Crystal, Space group, System, Method, Remark, Result
copper aluminium ditelluride, P3m1, -, SCAN, -, calculated electronic gap between occupied and empty levels 0.000 eV
ordered Sn0.375Ge0.625, P3m1, "neutral Sn on the Ge site (SnGe) (site 3 of 5), supercell size: 32 atoms", DFT (PBE), -, calculated electronic gap between occupied and empty levels 0.000 eV
ordered In0.6Ga0.2Al0.2As, Cm, "neutral In on the As site (InAs) (next to 3 Al and 1 In), supercell size: 30 atoms", r2SCAN meta-GGA, "doubtful: the moment doesn't fit the electron count, so bands are partly filled on this k-mesh", calculated electronic gap between occupied and empty levels 0.000 eV
Sn5SiGe6, P3m1, -, SCAN, -, calculated electronic gap between occupied and empty levels 0.000 eV
beta-mercury(II) sulfide, F-43m, -, AM05, -, calculated electronic gap between occupied and empty levels 0.000 eV
Mo2SSe2Te, P3m1, "Sb substituting for Mo (next to 3 S and 3 Te), 25% Sb", rev-vdW-DF2, -, calculated electronic gap between occupied and empty levels 0.000 eV
Cu2HgBr4, I-42m, -, DFT (PBEsol), -, calculated electronic gap between occupied and empty levels 0.088 eV
Ga2NP, P3m1, "neutral N on the P site (NP) (site 2 of 3), supercell size: 36 atoms", LAK, -, calculated electronic gap between occupied and empty levels 0.000 eV
InB5N6, Cm, "C on the N site (CN) (site 4 of 4), 16.7% C-doped", LAK, -, calculated electronic gap between occupied and empty levels 0.809 eV
ordered W0.5Mo0.5STe, P3m1, "In on the Mo site (InMo) (next to 6 Te), 16.7% In-doped", DFT-LDA, -, calculated electronic gap between occupied and empty levels 0.000 eV
half-Heusler ScPtSb, -, "Fe on the Pt site (FePt), 1 out of 8", HSE06 hybrid DFT, -, calculated electronic gap between occupied and empty levels 0.228 eV; highest spin moment of any atom 2.374 μ_B
SnZnSeTe, P3m1, "Cu on the Sn site (CuSn) (3-fold site), 1 out of 8", B3LYP, "doubtful: the step to a band edge, which was taken from another method's bands, may not hold here", calculated electronic gap between occupied and empty levels 0.000 eV
InGa4Al2Sb7, P1, -, DFT (PBEsol), -, calculated electronic gap between occupied and empty levels 0.035 eV
HfSnS2Se2, P2/m, -, PBE+D3(BJ), -, calculated electronic gap between occupied and empty levels 0.000 eV
orthorhombic perovskite scandium orthoaluminate, -, "As on the O site (AsO) (site 1 of 2), 8.33% As-doped", PBE0, -, calculated electronic gap between occupied and empty levels 0.000 eV
barium metatitanate, Pm, "neutral Ti-site vacancy (VTi), supercell size: 30 atoms", DFT (PBE), -, calculated electronic gap between occupied and empty levels 0.000 eV
InGa2As3, Imm2, -, vdW-DF-cx, -, calculated electronic gap between occupied and empty levels 0.021 eV
Pb4SeS3, Pm-3m, "neutral Se vacancy, 32-atom cell", DFT (PBEsol), -, calculated electronic gap between occupied and empty levels 0.000 eV
PbCdSeTe, R3m, "Au on the Cd site (AuCd), 25% Au-doped, under -0.5% (0001) epitaxial strain", r2SCAN meta-GGA, -, calculated electronic gap between occupied and empty levels 0.000 eV
Ta2Nb4AsP5, Cm, -, HSE03, -, calculated electronic gap between occupied and empty levels 0.081 eV
K4ZnP2, R-3m, "Eu on the K site (EuK) (10-fold site), 1 out of 16", PW91+U, -, calculated electronic gap between occupied and empty levels 0.000 eV
GeSb2SeTe3, -, "Cl on the Te site (ClTe) (next to 3 Sb) in a sheet, 1 out of 12", DFT (PBEsol), -, calculated electronic gap between occupied and empty levels 0.000 eV
GeSi13, R3m, "neutral Si-site vacancy (VSi) (site 3 of 13), supercell size: 42 atoms", PBE0, "doubtful: the run may have ended in a false, metastable or unconverged electronic or spin state", calculated electronic gap between occupied and empty levels 0.000 eV; net spin magnetisation per cell 0.500 μ_B; highest spin moment of any atom 0.122 μ_B
Ge7Si5, Cm, "In on the Si site (InSi) (site 5 of 5), 20% In-doped", rSCAN, -, calculated electronic gap between occupied and empty levels 0.000 eV
ordered In0.75Ga0.25N, Pm, -, LDA (VWN), -, calculated electronic gap between occupied and empty levels 0.129 eV
ε-cobalt monosilicide, -, -, HSE06 hybrid DFT, -, calculated electronic gap between occupied and empty levels 0.000 eV
ordered TaAs0.75P0.25, C2, -, DFT (PBE), doubtful, calculated electronic gap between occupied and empty levels 0.159 eV
ZrV2O6H2, -, "neutral H-site vacancy (v_H) in a sheet, supercell size: 33 atoms", HSE06 hybrid DFT, -, calculated electronic gap between occupied and empty levels 3.438 eV; net spin magnetisation per cell 1 μ_B; highest spin moment of any atom 0.931 μ_B
Hf3GeO8, P-43m, "Y on the Hf site (YHf), 1 out of 6", PBE0, -, calculated electronic gap between occupied and empty levels 0.000 eV
ordered In0.5Ga0.5Se0.5Te0.5, P-6m2, "As on the Te site (AsTe), 1 out of 8", PBE+D3(BJ), "doubtful: the moment doesn't fit the electron count, so bands are partly filled on this k-mesh", calculated electronic gap between occupied and empty levels 0.000 eV
Bi5Sb3, R3m, -, DFT-LDA, -, calculated electronic gap between occupied and empty levels 0.000 eV
Zr2TiSnS8, C2/m, "neutral Sn-on-S antisite (next to 1 Sn and 2 Zr), 24-atom cell", r2SCAN0, "doubtful: the step to a band edge, which was taken from another method's bands, may not hold here", calculated electronic gap between occupied and empty levels 0.000 eV